Calculated properties

An O atom (bonded to 2 In and 1 Ga; 2.66 Å from the defect) at an O vacancy holding two H (charge +2; as one H on metal and a hydroxyl; the missing O was bonded to 2 Ga and 1 Zn; nearest metals Ga at 1.7 Å, Zn at 1.9 Å, Ga at 2.5 Å, Ga at 3.1 Å and In at 3.5 Å) in a-In–Ga–Zn–O with cation ratio In:Ga:Zn = 1:3:2 was studied in r²SCAN (remark: such values missed their lab check; a learned potential made the glass), where its ¹⁷O C_Q equals 4.61 MHz and its electric field gradient asymmetry parameter equals 0.60. wurtzite ZnO with Se on 8.33% of the anion sites (stress-free, Zn48O44Se4 cell, single domain) was studied in LDA (remark: not checked against measurements), where its piezoelectric tensor component e33 equals 1.29 C/m², its piezoelectric tensor component e31 equals -0.60 C/m², its piezoelectric tensor component e15 equals -0.49 C/m² and its e31,eff of a substrate-clamped thin film equals -1.23 C/m².